Calculated properties

Compound  Symmetry  Case  Theory  Remark  Result
hexagonal gallium nitride  P63mc  Li_i^×, 36-atom supercell at +4.5% equibiaxial strain parallel to (0001), N-rich growth conditions  PET-OMat-S (machine-learned potential)  -  formation energy 0.5 eV
orthorhombic Ag2NiSn  Pmn21  -  PW91  doubtful: it includes the strain energy of another functional's geometry  formation energy 0.1 eV/atom